Calculated properties

An O atom (bonded to 2 Ga and 1 Zn; 3.68 Å from the defect) at an O vacancy (charge +2; the missing O was bonded to 2 Ga and 1 Zn; nearest metals Zn at 1.9 Å, Ga at 1.9 Å, Ga at 3.0 Å, Zn at 3.3 Å and Ga at 3.5 Å) in amorphous Ga-Zn oxide (Ga:Zn = 2:1) was studied in r2SCAN meta-GGA (remark: not checked against measurements; a learned potential made the glass; without the cell's charged background, about 0.2 eV higher per unit of positive charge; with the core hole its sign may differ), where its initial-state O 1s binding-energy shift (relative to its element's mean in the defect-free film) equals 0.15 eV and its initial-state O 1s binding-energy shift (relative to the same atom without the defect) equals 0.01 eV. The etch step (*Ge)(*Si)GeF2 + HF(g) → (*Ge)GeF3 + *SiH (HF breaking the Ge-Si back bond; once the site has reacted with 1 HF) on (2×1)-reconstructed Si$_{0.5}$Ge$_{0.5}$(100) surface with each dimer atom terminated by one hydrogen atom (the Ge whose 2.39 Å bond is severed, initially bonded to F (1.75, 1.77 Å), Si (2.39 Å) and Ge (2.43 Å), simulation cell of 1.22 nm²) was studied in r2SCAN+rVV10 (remark: its k-points omit Γ, so the gap may be too wide; one random arrangement of the alloy), where its calculated gap of the thin slab with its surface states (before the step) equals 1.73 eV, its calculated gap of the thin slab with its surface states (at the transition state) equals 1.42 eV and its calculated gap of the thin slab with its surface states (with the products adsorbed) equals 1.82 eV. Within r2SCAN meta-GGA, an O atom (bonded to 4 In; 3.26 Å from the defect) at an O vacancy (charge +2; the missing O was bonded to 3 In; nearest metals In at 2.3 Å, In at 2.3 Å, In at 2.6 Å, In at 3.0 Å and In at 3.5 Å) in In$_{2}$O$_{3}$ in the amorphous state (remark: not checked against measurements; a learned potential made the glass; includes a lasting rearrangement of the glass; without the cell's charged background, about 0.2 eV higher per unit of positive charge; with the core hole its sign may differ) is found to have an initial-state O 1s binding-energy shift (relative to its element's mean in the defect-free film) of 0.04 eV and an initial-state O 1s binding-energy shift (relative to the same atom without the defect) of 0.20 eV. a 3-atom Nb cluster on Si(111), with one CH3 on each top Si atom (lowest form found, unreacted with the surface) was studied in DFT (PBEsol) (remark: the same calculation in r2SCAN+rVV10 missed its lab check; rests on an intact structure that is metastable against reacting with the surface; the program warned about an electronic state), where its binding energy per atom against free atoms (positive if bound) equals 3.75 eV. Within r2SCAN+rVV10, atomic aluminum adsorbed on a freestanding monolayer of gray arsenic (remark: depends on the cell's size; not checked against measurements) is found to have a formation energy when neutral (from fcc Al) of 2.05 eV. An O atom (bonded to 3 Ga and 1 Zn; 3.34 Å from the defect) at an O vacancy holding two H (charge 0; as two H on metals; the missing O was bonded to 3 Ga; nearest metals Ga at 1.7 Å, Ga at 1.9 Å, Ga at 2.1 Å, Zn at 2.9 Å and Ga at 3.0 Å) in amorphous ternary oxide containing gallium and zinc in a mole ratio of 5 to 1 was studied in LAK on r2SCAN geometries (remark: such values missed their lab check; a learned potential made the glass), where its quadrupole coupling C_Q of ¹⁷O equals 2.79 MHz. Within HSE06 hybrid DFT, P-on-In defect near the interface of Al$_{2}$O$_{3}$ on an In-terminated InP(001) substrate (8.6 Å into the InP from interface 2, the lower cation-terminated (001) face of InP against Al2O3, at a site bonded to 4 P) (remark: one site in one model; this method missed its lab check) is found to have an isotropic P-31 hyperfine coupling of the atom with the most spin (charge state +1) of 792.2 MHz. Within rev-vdW-DF2, the reaction Si2H6* → 2 SiH3* on Ni/Si-terminated NiSi(111) precovered with 1.9 Me-amd per nm² (1.54 nm² cell, Me-amd: N,N'-dimethylacetamidinate) (remark: this method missed its lab check on clean surfaces' barriers; the layer rearranges into a higher form than its reference, and a lower one may exist; the search may have missed a lower arrangement of the layer; the barrier may be far too high, as the top wasn't joined to the reactant; getting through the layer probably has a higher barrier; no saddle, as the path falls straight to the products) is found to have an energy of the proposed path's top above the separately adsorbed products of 1.45 eV. The reaction H2O(g) → OH* + H* (dissociative adsorption; OH goes to the Al atom and H to the Sb atom) at two bonded surface atoms (bare Al and bare Sb) on clean AlSb (110) (surface supercell of 1.61 nm²) was studied in RPBE//r2SCAN+rVV10 (remark: r2SCAN+rVV10 missed its lab check on barriers), where its activation barrier (from the adsorbed state) equals 1.02 eV, its transition-state energy (relative to the separated reactants) equals 0.31 eV and its reverse barrier equals 0.80 eV. A surface Si atom (bonded to Si and 4 Ti, and to Ti of the adsorbate; 0.1 Å below the adsorbate-free surface's top heavy atom; one of 2 alike) beside intact adsorbed TiF4 on clean C54-TiSi$_{2}$(001) (adsorbed at a surface density of 0.64 × 10¹⁴ per cm²) was studied in r2SCAN+rVV10 (remark: the thin slab distorts; the surface is metastable, as it has a lower form), where its bond length Si-Si equals 2.51 Å, its shortest bond length Si-Ti equals 2.51 Å, its longest bond length Si-Ti equals 2.77 Å and its bond length Si-Ti (to the adsorbate) equals 2.64 Å. Ca on Ga's site next to a vacancy of O in beta-Ga2O3 (space group C2/m) (charge +2, spin 1/2, on the Ga site with 4 O at a mean 1.84 Å and the O site with 3 Ga at a mean 1.91 Å, about C1 symmetry, nucleus: Ga with 6 O at 1.92 to 2.08 Å, 2.06 Å from the atom with the most spin) was studied in HSE06 hybrid DFT, where its net spin on the atom (in its Voronoi cell) equals -0.006 electrons, its net s spin on the atom (in its PAW sphere) equals -0.003 electrons and its net p spin on the atom (in its PAW sphere) equals -0.006 electrons. Within optB88-vdW//rev-vdW-DF2, AlHI$_{2}$(ads) → AlHI(ads) + I(ads) on Al-terminated D023-ZrAl$_{3}$(110) (remark: this method puts whole depositions too far uphill) is found to have a reaction energy (each species adsorbed separately) of 0.11 eV. $\mathrm{Sc_{Hf}}$ in m-hafnium(IV) oxide (charge +1, spin 1, about C1 symmetry, nucleus: Hf with 7 O at 2.04 to 2.24 Å, 2.16 Å from the atom with the most spin) was studied in HSE06 hybrid DFT (remark: a lower, rearranged state exists; the isotropic part lacks core polarization), where its isotropic ¹⁷⁷Hf hyperfine coupling a equals -8.88 MHz and its axial ¹⁷⁷Hf hyperfine coupling b (A∥ = a + 2b) equals -0.41 MHz. Within binary-encounter-Bethe (BEB) theory on G0W0 levels//ωB97X-D3(BJ), gaseous La(SH) (name: (sulfanyl)lanthanum) (remark: not checked against measurements; spin-contaminated) is found to have a peak total electron-impact ionization cross section of 13.3 Å² and an electron energy at the peak of the ionization cross section of 46 eV. Within r2SCAN+rVV10, the reaction Te (adatom) + Si (top layer) → Te (top layer) + Si (adatom) (incorporation of an adatom) on clean strained Si(001)-(2×1), ε$_{∥}$ = +3.0% (surface supercell of 2.51 nm²) (remark: not checked against measurements; includes a rearrangement of the surface) is found to have an incorporation energy (negative if favourable) of 0.50 eV. Pt on Ge's site at the 90° Shockley partial in Ge (space group Fd-3m) (Burgers vector 1/6⟨112⟩, line along ⟨110⟩, glide plane (111), core structure: glide set, with the double-period reconstruction, one defect per 16.1 Å of line) was studied in r2SCAN meta-GGA, where its distance from Pt to its nearest atom (in the bulk, charge 0) equals 2.40 Å, its Löwdin charge of Pt (in the bulk, charge 0) equals 0.40 e and its relaxation volume (in the bulk, charge 0) equals -1.4 Å³. Within DFT (PBEsol), ordered Sb-for-P substitution (1 per 8 P sites) in indium monophosphide (space group F-43m, no. 216) (In$_{8}$P$_{7}$Sb (F-43m), uncharged cell, stretched in the [111] direction with all other strains free to relax) is found to have a true tensile stress (at 15% tensile strain) of 11.1 GPa, a true tensile stress (at 16.4% tensile strain) of 11.2 GPa, a true tensile stress (at 17% tensile strain) of 11.2 GPa, a true tensile stress (at 17.5% tensile strain) of 11.1 GPa, a true tensile stress (at 18.1% tensile strain) of 11.0 GPa and a true tensile stress (at 18.8% tensile strain) of 10.5 GPa. Within G0W0@ωB97X-D3(BJ)//ωB97X-D3(BJ), gaseous LuCl (name: lutetium monochloride) (remark: not checked against measurements) is found to have a binding energy of occupied level 1 (counted from the highest, with levels of like energy grouped) of 7.1 eV, a binding energy of occupied level 2 (counted from the highest, with levels of like energy grouped) of 11.6 eV, a binding energy of occupied level 3 (counted from the highest, with levels of like energy grouped) of 12.5 eV, a binding energy of occupied level 4 (counted from the highest, with levels of like energy grouped) of 17.7 eV, a binding energy of occupied level 5 (counted from the highest, with levels of like energy grouped) of 23.9 eV and a binding energy of occupied level 6 (counted from the highest, with levels of like energy grouped) of 37.6 eV. a single palladium adatom at an A-type step, with its square microfacet, on Ag(111) was studied in transition-state theory on r2SCAN+rVV10 (remark: this method missed its lab check on barriers; the prefactor is assumed, and may be tenfold off; only a scale, as the barrier is under 3 kT), where its rate per path of descending the step by exchange (400 °C) equals 1.1e+11 s⁻¹. Within harmonic transition-state theory on r2SCAN+rVV10//rev-vdW-DF2, acac loss from adsorbed Ru(acac)2(CO)$_{2}$, giving Ru(acac)(CO)$_{2}$* and acac*, over Ru(0001) at a precoverage of 5.0 CH$_{3}$ per nm² (1.59 nm² cell, acac: acetylacetonate) (remark: the same calculation in rev-vdW-DF2 missed its lab check on clean surfaces' barriers; any barrier to entering the layer is left out; may be too fast, as any rise to the separated fragments isn't counted) is found to have a log10 of the reaction probability per collision from the gas (300 °C, if the layer doesn't block it) of -3.6. Within ωB97M-V/SMD//B3LYP-D4, the aqueous cleavage of the Si-N bond of Si(NH2)(OH)2-NH2 (a cluster model of silicon nitride) by two HF (3 further explicit waters, etchant at 1 mol/L, its parts already together, associative path) (remark: this method missed its lab check; ωB97M-V's Si-N barriers are far below those from measured etch rates) is found to have a Gibbs energy barrier at 25 °C (largest rise from the reactants or any minimum reached first) of 39.8 kJ/mol and a log10 of the Eyring rate per bond in s⁻¹ (25 °C, 1 mol/L of preassociated etchant) of 5.8. Within r2SCAN meta-GGA, $\mathrm{Be_{Ta}}$ in tantalum(IV) carbide (space group Fm-3m, no. 225) (remark: not checked against measurements) is found to have a solution energy (against bulk Be and bulk Ta) of 2.70 eV. Within r2SCAN ΔSCF on HSE06 geometries, an O atom (bonded to 1 H at 0.98 Å, 1 Si at 1.67 Å and 1 Zn at 2.13 Å; bonded to the added H; 0.1 Å into the amorphous InGaZnO4 from the interface) at an O vacancy with added H (charge +3; 0.6 Å into the amorphous InGaZnO4 from the interface) in a stack of a-SiO$_{2}$ on a-InGaZnO$_{4}$ (model 2) (remark: atoms' shifts narrowly missed their lab check; one small model of the interface; includes a wider rearrangement of the stack; atoms move off their sites; the passivant doesn't stay bonded at the defect) is found to have a core-level O 1s binding-energy shift (relative to the same atom without the defect) of 3.22 eV. Within r2SCAN+rVV10, a surface Si atom (bonded to 3 Co and 3 Si, and to N of the adsorbate; level with the adsorbate-free surface's top heavy atom) beside intact adsorbed HNEtMe on bare CoSi2(111), ending in a Si-Co-Si trilayer (coverage 0.91 per nm²) is found to have a shortest bond length Si-Co of 2.27 Å, a longest bond length Si-Co of 2.30 Å, a shortest bond length Si-Si of 2.58 Å, a longest bond length Si-Si of 2.59 Å and a bond length Si-N (to the adsorbate) of 1.96 Å. Within DFT (PBEsol), the band of the O-H stretch of weakly hydrogen-bonded OH bonded to Si (2 modes per cell) at the reacting site before the step O-H* + O-MoOCl3* → (O)2MoOCl2* + HCl (earlier: MoOCl4 binds at O-H and loses Cl as HCl) on amorphous SiO$_{2}$ with 4.1 OH/nm² (simulation cell of 1.5 nm²) (remark: one small patch, and a learned potential made the glass) is found to have a mean length of the stretching bonds of 0.979 Å. Within LDA on r2SCAN+rVV10 geometries, a short-circuited TiN(111)/Hf$_{0.5}$Zr$_{0.5}$O$_{2}$(001)/TiN(111) capacitor with a polar Pca2_1 film and Ti-terminated electrodes (8 cation layers, ordered alloy, rock-salt TiN pseudomorphic to the film, abrupt, single domain, P = 0 for cubic fluorite, electrode metal of the first plane at the top interface substituted by Nb, P pointing away from the top interface) (remark: not checked against measurements; the film became distorted at an interface) is found to have an out-of-plane electric field in the film (negative if it opposes the polarization) of -2.8 MV/cm. B on Ga's site next to In on Ga's site in wurtzite GaN (space group P63mc) (charge 0, C1 symmetry, local vibrational mode: the 6th highest of 7 found about its light atoms, in a phonon gap) was studied in r2SCAN meta-GGA (remark: its lab check passed, but had no case like this; the defect has a further local mode, which wasn't calculated), where its harmonic wavenumber equals 458 cm-1 and its harmonic wavenumber (¹⁰B in place of ¹¹B at the defect's B) equals 463 cm-1. Within r2SCAN-D4//ωB97X-D3(BJ), gaseous Ni(vtms)(CO)3 (name: tricarbonyl(vinyltrimethylsilane)nickel) (remark: not checked against measurements; the double hybrid and the other functionals disagree) is found to have a vertical ionization energy of 8.09 eV, an adiabatic ionization energy of 8.01 eV, an adiabatic electron affinity (the anion is rearranged) of 0.63 eV and an anion vertical detachment energy (the anion is rearranged) of 1.48 eV. Within HSE06 hybrid DFT, the $\mathrm{O_{N}}$–$\mathrm{C_{B}}$ center in cubic boron nitride (charge-state-specific ground-state geometry) (remark: not checked against measurements) is found to have a transition level above the valence band top at a hydrostatic volume change of -1.5% (+1/0) of 4.185 eV, a transition level above the valence band top at a hydrostatic volume change of +1.5% (+1/0) of 4.163 eV, a transition level above the valence band top at -2% biaxial strain in the (001) plane in the most favourable orientation (+1/0) of 4.080 eV, a transition level above the valence band top at +2% biaxial strain in the (001) plane in the most favourable orientation (+1/0) of 3.958 eV, a transition level above the valence band top at -1% strain under uniaxial stress along [110] in the most favourable orientation (+1/0) of 4.112 eV and a transition level above the valence band top at +1% strain under uniaxial stress along [110] in the most favourable orientation (+1/0) of 4.102 eV. Within RPBE on r2SCAN geometries, $\mathrm{V_{Si}}^{×}$ in rhodium monosilicide (space group Pnma, no. 62) (Δμ$_{i}$ ≤ 0 and vacancy E$_{f}$ ≥ 0 as the only bounds on the rich limits, no limits from other compounds) (remark: not checked against measurements) is found to have a formation energy (Rh-rich) of 1.21 eV and a formation energy (Si-rich) of 2.79 eV. An ordered monolayer of the thiol C7H8S (R-SH → RS* + H*, R = benzyl, H* on a surface anion) on clean wz-ZnO(10-10) surface (2-molecule cell, 3.98 molecules/nm²) was studied in rev-vdW-DF2 (remark: not checked against measurements), where its reaction energy per molecule (from the uncoated surface and the gas, negative if favourable) equals -2.22 eV and its reaction energy per area (from the uncoated surface and the gas, negative if favourable) equals -8.8 eV/nm². An O atom (bonded to 1 In, 1 Ga and 1 Zn; 3.64 Å from the defect) at interstitial H (charge +1; as a hydroxyl; nearest metals Zn at 2.4 Å, In at 2.5 Å, Zn at 2.5 Å, In at 2.6 Å and Zn at 2.7 Å) in amorphous indium gallium zinc oxide with an atomic ratio of In:Ga:Zn = 1:1:4 was studied in HSE06 on r2SCAN geometries (remark: such values missed their lab check; a learned potential made the glass; includes a lasting rearrangement of the glass), where its quadrupole coupling C_Q of ¹⁷O equals 2.59 MHz.